First-principles data

## MgTi5(11-20) (space group P-6m2, No. 187), film 4.4 angstroms in thickness
EAM (force field) results
γ_surf: 1.35 J/m²

## TiNiCuAl(110) (space group F-43m, No. 216), film 4.2 angstroms in thickness
r²SCAN+rVV10 results
remark: doubtful: it includes the strain energy of another functional's geometry
γ_surf: 2.19 J/m²

## wurtzite-derived Mg2SbN3 (space group Cmc21), (100) surface, 10.3 Å film
vdW-DF3-opt2 results
remark: doubtful: it includes the strain energy of another functional's geometry
γ_surf: 1.45 J/m²

## La2NiRuO6 (space group P21/c), (010) surface, 8.5 Å film
MACE-MPA-0 (machine-learned potential) results
γ_surf: 1.12 J/m²

## K2TiF5(100) (space group Immm, No. 71), film 9.9 angstroms in thickness
SevenNet-0 (machine-learned potential) results
γ_surf: 0.39 J/m²

## MnPt5(100) (space group Cmmm, No. 65), film 7.7 angstroms in thickness
HSE results
remark: doubtful: it includes the strain energy of another functional's geometry
γ_surf: 2.08 J/m²

## FeCoSi(010) (space group Pnma, No. 62), film 7.4 angstroms in thickness
r²SCAN results
remark: doubtful: it includes the strain energy of another functional's geometry
γ_surf: 1.63 J/m²

## Mg2Pd5Al (space group Pbam), (100) surface, 10.8 Å film
vdW-DF2 results
remark: doubtful: it includes the strain energy of another functional's geometry
γ_surf: 1.11 J/m²

## GeSi2O6(010) (space group C2/c, No. 15), film 11.1 angstroms in thickness
GGA-PBEsol results
γ_surf: 1.91 J/m²

## KAu3Sn3(001) (space group Pmmn, No. 59), film 9.3 angstroms in thickness
optB86b-vdW results
remark: doubtful: it includes the strain energy of another functional's geometry
γ_surf: 0.67 J/m²

## Fe (elemental iron) (space group P6/mmm, No. 191), (11-20) surface, film 9.5 angstroms in thickness
MEAM (force field) results
γ_surf: 2.14 J/m²
experimental value: Fe (phase not stated): mean surface energy 2 J/m² (high temperature, creep of wires)

## stannite CuZn2InS4(100) (space group I-42m, No. 121), film 10.8 angstroms in thickness
MACE-MPA-0 (machine-learned potential) results
γ_surf: 0.90 J/m²